{"compound": "(001)-oriented K2OsBr6 surface", "space_group": "No. 12", "system": "17.8 Å thick", "method": "hybrid DFT (HSE06)", "ionization energy [eV]": 5.95}
{"compound": "ScCu4In3O8", "space_group": "No. 10", "system": "neutral Sc-on-Cu antisite defect (ScCu) (site 2 of 2), 32-atom host supercell", "method": "DFT (r2SCAN)", "mean outward shift of the defect site's first shell of neighbours [Å]": 0.095, "largest shift of a host atom [Å]": 0.159}
{"compound": "V2CS2", "space_group": "R-3m", "system": "Se substituting for S, 1 in 14", "method": "HISS", "density of states within about 0.4 eV of the Fermi level [states/eV per atom]": 0.255}
{"compound": "YSc2Hf3CN5", "space_group": "No. 8", "method": "DFT-PBEsol", "formation energy [eV/atom]": -1.87}
{"compound": "BiPO4", "space_group": "Cmcm", "system": "(100) surface, 10.5 Å film", "method": "r²SCAN+D3(BJ)-ATM", "electron affinity [eV]": 3.87}
{"compound": "La3Y2Au3", "system": "(001) film, ≈11-Å-thick layer, indices in the ordered crystal's lattice basis", "method": "WC", "work function [eV]": 2.02}
{"compound": "alpha-SrGeP2O8", "system": "neutral vacancy on the P sublattice (VP), 48-atom supercell, elemental reference states", "method": "DFT (r2SCAN)", "formation energy [eV]": 12.73}
{"compound": "Au5Ag7", "space_group": "No. 25", "system": "neutral vacancy on the Ag sublattice (VAg) (site 2 of 5), 36-atom host supercell", "method": "DFT (LDA)", "density of states within about 0.4 eV of the Fermi level [states/eV per atom]": 0.277}
{"compound": "α-MoB2", "system": "substitutional Cu impurity at the Mo site (CuMo), Cu doping level: 25%", "method": "DFT (r2SCAN)", "lattice constant a [Å]": 3.035, "lattice constant c [Å]": 3.248, "mean distance from the doped site to its 12 nearest neighbours [Å]": 2.381, "change in volume per atom [%]": -1.054}
{"compound": "EuHCl", "space_group": "P4/nmm", "method": "DFT (r2SCAN)", "elastic constant C44 [GPa]": 31.59, "largest spin moment on one atom [μB]": 6.803, "Poisson's ratio (Hill average)": 0.240, "longitudinal speed of sound in a polycrystal [km/s]": 3.859, "transverse speed of sound in a polycrystal [km/s]": 2.258, "elastic Debye temperature [K]": 281.4}
{"compound": "LiMg2InSe4", "space_group": "Ama2", "method": "hybrid DFT (HSE06)", "calculated band gap [eV]": 2.24}
{"compound": "BaTiO3", "space_group": "No. 38", "system": "substitutional Te impurity at the Ti site (TeTi), 1 in every 6 substituted", "method": "hybrid DFT (HSE06)", "substitution energy [eV]": 7.82}
{"compound": "ZrTeS4", "space_group": "P2/m", "system": "sheet, 3 layers", "method": "EV93", "remark": "doubtful", "mean electron effective mass [m_e]": 0.57}
{"compound": "(100)-oriented CoPt2Cu surface", "space_group": "No. 139", "system": "3.8 Å thick", "method": "DFT-PBEsol", "work function [eV]": 5.38}
{"compound": "Ge4Si5C3", "space_group": "No. 156", "system": "neutral vacancy on the Si sublattice (VSi) (site 2 of 5), 48-atom host supercell", "method": "DFT-PBEsol", "density of states within about 0.4 eV of the Fermi level [states/eV per atom]": 0.247}
{"compound": "hexagonal ZnTiO3", "system": "substitutional Bi impurity at the Zn site (BiZn), 1 in every 8 substituted", "method": "r²SCAN+rVV10", "net spin moment of the cell [μB]": 1, "largest spin moment on one atom [μB]": 0.208}
{"compound": "La6CSb2", "system": "(111) film, ≈12-Å-thick layer, indices in the ordered crystal's lattice basis", "method": "HSE12s", "calculated band gap [eV]": 0.00}
{"compound": "BaCu2P4", "space_group": "Fddd", "system": "O substituting for P, 1 in 24", "method": "GAM", "remark": "doubtful: it includes the strain energy of another functional's geometry", "substitution energy [eV]": -1.73}
{"compound": "infinite-layer SrCuO2", "space_group": "P4/mmm", "system": "Ga substituting for Cu, 1 in 8", "method": "vdW-DF-cx", "remark": "doubtful: it includes the strain energy of another functional's geometry", "substitution energy [eV]": -1.89}
{"compound": "MnZnFe4O8", "space_group": "No. 216", "system": "substitutional Pt impurity at the Fe site (PtFe), 1 in every 8 substituted", "method": "DFT (LDA)", "largest spin moment on one atom [μB]": 4.044}
{"compound": "ordered GaP0.75Sb0.25", "space_group": "No. 38", "system": "substitutional Te impurity at the Sb site (TeSb), 1 in every 4 substituted", "method": "DFT (r2SCAN)", "lattice constant a [Å]": 3.978, "lattice constant b [Å]": 7.993, "lattice constant c [Å]": 11.30, "mean distance from the doped site to its 4 nearest neighbours [Å]": 2.657, "change in volume per atom [%]": 0.829}
{"compound": "Zr3Co2In3", "space_group": "P31m", "system": "neutral Zr-on-Co antisite, 24-atom cell", "method": "HSEsol", "density of states within about 0.4 eV of the Fermi level [states/eV per atom]": 0.498}
{"compound": "Ti2NiAu", "space_group": "P4mm", "system": "(110) surface, 8.9 Å film", "method": "DFT-PBEsol", "density of states within about 0.2 eV of the Fermi level [states/eV per atom]": 0.796}
{"compound": "ScHf2TaC4", "space_group": "P2/m", "method": "OFR2", "density of states within about 0.4 eV of the Fermi level [states/eV per atom]": 0.153}
{"compound": "Y3Sc7", "space_group": "No. 12", "method": "hybrid DFT (HSE06)", "remark": "doubtful: it includes the strain energy of another functional's geometry", "formation energy [eV/atom]": 0.10}
{"compound": "(101)-oriented La2Sc4Ge3O2 surface", "space_group": "No. 139", "system": "4.2 Å thick", "method": "r²SCAN+rVV10", "density of states within about 0.2 eV of the Fermi level [states/eV per atom]": 0.811}
{"compound": "chalcopyrite ZnSiP2", "space_group": "No. 122", "system": "substitutional Rh impurity at the Zn site (RhZn), 1 in every 8 substituted", "experimental value": "undoped ZnSiP2 (chalcopyrite, I-42d): band gap 2.07 eV (298 K, pseudodirect, possibly indirect)", "method": "DD-r²SCANH", "remark": "doubtful", "calculated widest gap near the Fermi level [eV]": 0.431, "net spin moment of the cell [μB]": 1, "largest spin moment on one atom [μB]": 0.370}
{"compound": "CrZnSF5", "space_group": "No. 1", "method": "DFT (LDA)", "largest spin moment on one atom [μB]": 2.955}
{"compound": "BaLa2Zn3", "space_group": "No. 123", "system": "neutral vacancy on the Zn sublattice (VZn) (14-fold site), 24-atom host supercell", "method": "DFT-PBEsol", "density of states within about 0.4 eV of the Fermi level [states/eV per atom]": 0.978}
{"compound": "(100)-oriented Si2C surface", "space_group": "No. 119", "system": "9.7 Å thick", "method": "WC", "remark": "doubtful: the k-mesh, or the interpolation on it, may be too coarse", "work function [eV]": 4.60}
{"compound": "MgCd6Se6Te", "space_group": "R3m", "system": "neutral Mg-on-Cd antisite (site 5 of 6), 42-atom cell, from the pure elements", "method": "SCAN", "remark": "doubtful: it includes the strain energy of another functional's geometry", "formation energy [eV]": -1.45}
{"compound": "NbVMo8Si6", "space_group": "No. 5", "system": "neutral vacancy on the Si sublattice (v_Si) (next to 8 Mo, 1 Nb and 1 V), 32-atom supercell, elemental reference states", "method": "TM", "remark": "doubtful: it includes the strain energy of another functional's geometry", "formation energy [eV]": 3.88}